Computed values

At the TM level, ordered Ge₀.₈Sn₀.₂Se₀.₆Te₀.₄ in R3m, no. 160 (remark: doubtful: it includes the strain energy of another functional's geometry) shows a ΔHf of -0.18 eV/atom.
According to PET-MAD-S 1.6 (machine-learned potential), Cu1 F2 Na1 in P6₃/mmc, no. 194 (remark: without LO-TO splitting) has a top zone-centre optical mode of 349 cm-1.